First-principles data

Q: What does DFT-PBE give for PbBaGe2 (space group C2/m, monoclinic) (remark: doubtful: the cell and its end members may not have kept one structure)?
A: The mixing energy relative to BaPb3 and BaGe3 in the R-3m structure is 55.63 meV/atom.